With DFT-r2SCAN, we obtain for TmRuB₂ (100) in Pnma, No. 62 (Tm termination above 2 B) an electron work function of 2.85 eV. Calculations on the (210) surface of CuMg3O4 in Pm-3m (ending in half a plane of Mg2O2 over CuMgO2) with DFT-r2SCAN yield an electron work function of 3.46 eV. Calculations on Pd₃Be (021) in Cmcm, No. 63 (Pd termination above Be) with DFT-r2SCAN yield an electron work function of 4.89 eV. Calculations on BaLaPd₄Sn₂ (101̄0) in P6̄m2, No. 187 (BaPd₂ termination above LaPd₂) with DFT-r2SCAN yield an electron work function of 2.90 eV. With DFT-r2SCAN, we obtain for CrMnAl (110) in I4mm, No. 107 (CrMnAl termination above CrMnAl) an electron work function of 4.56 eV. Calculations on Ru₂FeAl (111) in Fm3̄m, No. 225 (half a layer of Ru termination above Fe) with DFT-r2SCAN yield an electron work function of 4.26 eV. Calculations on NbBe₁₂ (100) in I4/mmm, No. 139 (NbBe₄ termination above Be) with DFT-r2SCAN yield an electron work function of 4.97 eV. With DFT-r2SCAN, we obtain for Y₃Au (100) in Pnma, No. 62 (Y termination above Au) an electron work function of 3.20 eV. Calculations on the (20-1) surface of Cu2CdSnTeSe3 in Cm (ending in Sn over CdSe2) with r²SCAN+rVV10 yield an electron work function of 5.07 eV. With DFT-r2SCAN, we obtain for HfTi₂Pd₄Sb₄ (110) in I4̄2m, No. 121 (Pd termination above Ti₂Sb₂) an electron work function of 4.26 eV. Calculations on the (0001) surface of SrPd5 in P6/mmm (ending in 3 Pd over SrPd2) with DFT-r2SCAN yield an electron work function of 5.04 eV. Calculations on the (10-10) surface of Ti3Mn3SiAs2 in P-62m (ending in Ti over As) with DFT-r2SCAN yield an electron work function of 3.85 eV. Calculations on the (100) surface of TiVN2 in P4/mmm (ending in VN over TiN) with DFT-r2SCAN yield an electron work function of 3.67 eV. With DFT-r2SCAN, we obtain for molybdenum dinitride (101̄2) in P6̄m2, No. 187 (N termination above MoN) an electron work function of 5.21 eV. With DFT-r2SCAN, we obtain for orthorhombic copper germanium selenide (101) in Imm2, No. 44 (3 Se termination above Ge) an electron work function of 5.90 eV. Calculations on Mg₂Ni₃P (011̄2) in R3̄m, No. 166 (half a layer of NiP termination above Mg) with DFT-r2SCAN yield an electron work function of 3.92 eV. Calculations on SrAg (001) in Pnma, No. 62 (half a layer of SrAg termination above SrAg, SrAg, SrAg and SrAg) with DFT-r2SCAN yield an electron work function of 2.55 eV. Calculations on triclinic Mn₄Al₁₁ (100) (half a layer of Al termination above Al and 2 Al) with DFT-r2SCAN yield an electron work function of 4.24 eV. Calculations on YIrAl (101) in Pnma, No. 62 (YIr termination above Y) with DFT-r2SCAN yield an electron work function of 3.21 eV. With DFT-r2SCAN, we obtain for Y₃MgZn₄ (0001) in R3̄m, No. 166 (half a layer of Zn termination above Y) an electron work function of 3.20 eV. With DFT-r2SCAN, we obtain for LaRu₃Si₂ (101̄0) in P6/mmm, No. 191 (half a layer of LaRu termination above Si) an electron work function of 2.79 eV. With DFT-r2SCAN, we obtain for ordered Ge₀.₁₂₅Si₀.₈₇₅ (111) in P4̄3m, No. 215 (GeSi₃ termination above 4 Si) an electron work function of 4.62 eV. Calculations on La₈Ir₅Pd (100) in I4̄, No. 82 (2 La termination above Ir) with DFT-r2SCAN yield an electron work function of 2.54 eV. With DFT-r2SCAN, we obtain for Zr₅S₈ (011̄2) in R3̄m, No. 166 (Zr₃S₄ termination above Zr₂S₄) an electron work function of 3.71 eV.